1. tetragonal Nb₂Cu (space group I4/mcm, no. 140), (101) face, 5.7 Å film: r2SCAN work function Φ 4.09 eV
2. rhombohedral Ba₄Zn₂In (space group R3̄m, no. 166), (0001) face, 9.3 Å film: PET-OMAD-S (machine-learned potential) surface energy γ 0.17 J m-2
3. orthorhombic InGa₃As₃Sb (space group Amm2, no. 38), Va_Ga⁰ defect (next to 2 As and 2 Sb), 32-atom cell: HSE06 calculated occupied-unoccupied gap 0.000 eV
4. trigonal Ca₂MgS₃ (space group P3̄m1, no. 164), Li_Mg defect, 1 in 4: PBEsol substitutional energy 2.02 eV